With optB86b-vdW, we obtain for an In atom occupying a Sn lattice site (site 2 of 6) in Sn3GeSi2 in Cm (1 in 18) (remark: doubtful: it includes the strain energy of another functional's geometry) a substitution energy of 0.25 eV.